Computed values

TiTa<sub>3</sub>Si<sub>2</sub>(1 3 0) surface (space group Cmmm, no. 65); DFT (r2SCAN); surface formation energy: 2.70 J m⁻²
Au<sub>7</sub>Cd(1 1 4) surface (space group I4/mmm, no. 139), slab: large; DFT (r2SCAN); r²SCAN ΔE<sub>ads</sub>(H): 0.13 eV; r²SCAN ΔE<sub>ads</sub>(O): 1.76 eV; r2SCAN-calculated ΔΔE_ads(H − O): -1.63 eV